Simulation summary

crystal, space group, system, functional, remark, result
BaIr2BP, "I4mm, No. 107", "neutral boron-on-phosphorus antisite (BP), 25-atom supercell, referenced to the pure elements", r2SCAN, -, formation enthalpy 1.0 eV
LaIn, -, "film with its surfaces parallel to the (110) planes, about 14 Å thick, with gallium in place of the outermost indium", r2SCAN, -, density of states within about 0.2 eV of the Fermi energy 0.698 states/eV per atom
Sr2MgCd3Sb2Bi2, "Cm, No. 8", -, r2SCAN, -, ΔH_f -0.6 eV/atom
PtNi3Cu2Al4(11-20) surface, "P3m1, No. 156", t_film = 4.0 Å, PBEsol, -, vacuum work function 4.7 eV
KMnCl3, P4/mbm, "(101) surface, 8.1 Å film", HSE06, not the ground state, magnetic moment 1.0 μB per atom
Ta2AuAl, P4mm, -, r2SCAN+SOC, doubtful: it includes the strain energy of another functional's geometry, ΔH_f -0.2 eV/atom
La4Te7, "Cmm2, No. 35", "neutral tellurium vacancy (VTe) (5-fold site), supercell of 33 atoms", r2SCAN+D3(BJ)-ATM, -, density of states within about 0.4 eV of the Fermi energy 0.275 states/eV per atom
Ba2VO4, "I4/mmm, No. 139", -, PBEsol+DMFT, -, long-time d-shell moment in the paramagnet (maximum over sites) 0.954 μ_B; maximum instantaneous local moment of a d shell 1.562 μ_B
Ag8Ge(100) surface, "I4/mmm, No. 139", t_film = 17.2 Å, LDA, -, density of states within about 0.2 eV of the Fermi energy 0.300 states/eV per atom
GeSi11, "P31m, No. 157", "neutral germanium-on-silicon antisite (GeSi) (site 4 of 5), 36-atom supercell, Si-rich conditions", HSE06, doubtful: it includes the strain energy of another functional's geometry, formation enthalpy -0.1 eV
MgNiIn5, P4/mmm, "neutral Mg vacancy, 28-atom cell", HSE06, -, density of states within about 0.4 eV of the Fermi energy 0.360 states/eV per atom
MnBiS2Br, C2/m, "(100) surface, 12.5 Å film", LDA, not the ground state, maximum atom-resolved spin moment 4.529 μ_B
YbPtSb, "F-43m, No. 216", -, SOGGA, -, density of states within about 0.2 eV of the Fermi energy 0.722 states/eV per atom; mean magnitude of the group velocity on the Fermi surface 4.658 10⁵ m/s
Ti2WMoSe8, "Imm2, No. 44", "cadmium-for-titanium substitution (CdTi), substituted fraction x = 1/4", GFN1-xTB (tight binding), -, density of states within about 0.4 eV of the Fermi energy 0.584 states/eV per atom
La4FeRuRh2Ge8, Cm, -, PET-OMat-S (machine-learned potential), -, aggregate shear-wave velocity V_S 2.349 km/s; Debye temperature from elastic constants 285.4 K
AgInSn3(001) surface, "C2/m, No. 12", t_film = 11.6 Å, LDA, -, density of states within about 0.2 eV of the Fermi energy 0.400 states/eV per atom